Simulation summary

When Na2SeO3 (P21/c, monoclinic) is calculated with HSE, the theoretical Eg^dir is 5.76 eV and the theoretical SOC-corrected band gap is 5.69 eV.
When MgZnTe2 (Pmn21, orthorhombic) is calculated with HSE, the theoretical Eg^dir is 2.69 eV, the theoretical SOC-corrected band gap is 2.40 eV and the theoretical SOC-corrected minimum direct gap is 2.40 eV.
When Sr3Ce2HfP6 (C2/m, monoclinic) is calculated with HSE, the theoretical Eg^dir is 1.23 eV, the theoretical SOC-corrected band gap is 0.77 eV and the theoretical SOC-corrected minimum direct gap is 1.17 eV.
When CaLa2MoO6 (P21/c) is calculated with r2SCAN+U, the theoretical Eg^dir is 1.69 eV.
We ran HSE on CoSbAsO6 (P-31c, trigonal) and found that its theoretical Eg^dir is 3.62 eV and its theoretical SOC-corrected band gap is 3.54 eV.
When Ba2SrWO6 (P21/c, monoclinic) is calculated with HSE, the theoretical Eg^dir is 4.47 eV, the theoretical SOC-corrected band gap is 4.37 eV and the theoretical SOC-corrected minimum direct gap is 4.46 eV.
We ran HSE on Fe2Ti3W(PO4)6 (P1) and found that its theoretical Eg^dir is 1.05 eV.
We ran HSE on AcIn2PuTe4 (P2/m, monoclinic) and found that its theoretical Eg^dir is 0.96 eV.